Calculated properties

La2RuFeSi2 (space group P-4m2)
functional: PET-OMat-S (machine-learned potential)
Voigt–Reuss–Hill shear modulus: 34.06 GPa
Hill Young's modulus E_H: 85.85 GPa
elastic tensor component C11: 155.9 GPa
elastic tensor component C12: 56.43 GPa
elastic tensor component C13: 30.59 GPa
elastic tensor component C33: 60.16 GPa

BaSrScTaO6 (space group P42/mmc)
functional: MACE-MPA-0 (machine-learned potential)
average volume per atom: 14.0 Å3/atom

Ag6MnO4 (space group P63mc), on the lattice of Na6MnO4
functional: DFT-r2SCAN
net magnetization: 0.21 μB per atom

VZr3S2Se6 (space group No. 6)
functional: PBE+D3(BJ)
V-site bond length averaged over the 6 nearest neighbours: 2.511 Å

Mg2ZnO3 (space group No. 71), -0.8% biaxial strain in the (010) plane
functional: PET-OMAD-S (machine-learned potential)
strain energy E_s: 1.226 meV per atom
half-trace of the in-plane stress tensor (compression negative): -2.596 GPa

LaLuAl2O6 (space group No. 164)
functional: DFT-PBE
average volume per atom: 12.7 Å3/atom

Ag3HBr2 (space group No. 164)
functional: DFT-PBE
theoretical VBM–CBM gap: 0.65 eV

K4CuFeF8 (space group No. 123)
functional: PBE+U
net magnetization: 0.36 μB per atom

SrIn2Al2 (space group No. 44)
functional: PBE+D3
density of states N(E) averaged over approximately E_F ± 0.2 eV: 0.263 states/eV per atom

MnPt2CoB2 (space group No. 8), +2.4% biaxial strain in the (001) plane
functional: DFT-PBEsol
theoretical VBM–CBM gap: 0.00 eV

Li4ZrTiSi2O10 (space group No. 99), -1.2% biaxial strain in the (001) plane
functional: PET-OMat-S (machine-learned potential)
strain energy E_s: 1.817 meV per atom
half-trace of the in-plane stress tensor (compression negative): -2.272 GPa

GaScO3 (space group No. 161), on the lattice of GaAlO3
functional: HSEsol
theoretical VBM–CBM gap: 7.31 eV

W2MoN3 (space group P-6m2)
functional: WC
average volume per atom: 10.2 Å3/atom

InLiTe (space group Pnma)
functional: DFT-PBEsol
average volume per atom: 25.8 Å3/atom

PbGeBr2I2 (space group No. 166)
functional: optB88-vdW
electron effective mass: 0.45 m0

Fe2Co2Ni3 (space group No. 107)
functional: EAM (force field)
B_0: 158 GPa

Ag5PS4Cl2 (space group No. 38), +1.6% biaxial strain in the (010) plane
functional: GLLB-SC
reciprocal of the direction-averaged inverse hole effective mass: 1.317 m0

Zn6S2SeTe3 (space group No. 8)
functional: SevenNet-0 (machine-learned potential)
remark: without LO-TO splitting
ω_max(Γ): 247 1/cm

aluminum nitride, ultrathin sheet
functional: DFT-PBE
mean NN distance: 1.805 Å
geometric thickness (center to center of the outermost atoms): 0.000 Å
cell parameter a: 3.126 Å
Al-site bond length averaged over the 3 nearest neighbours: 1.805 Å

CaGa2 (space group P63/mmc), at 1 GPa
functional: DFT-PBEsol
theoretical VBM–CBM gap: 0.00 eV

wurtzite GaSb (space group P63mc), -1.2% uniaxial strain along [11-20]
functional: PBE+D3
average volume per atom: 29.4 Å3/atom

Fe3CoPtNi (space group No. 99)
functional: DFT-PBEsol
average volume per atom: 11.8 Å3/atom

WMoTe4 (space group No. 164), -1.6% biaxial strain in the (0001) plane
functional: HSE06@PBE
theoretical VBM–CBM gap: 1.04 eV

CsLiZnF4 (space group P4/mmm), at 4 GPa
functional: PBE+D3
average volume per atom: 15.1 Å3/atom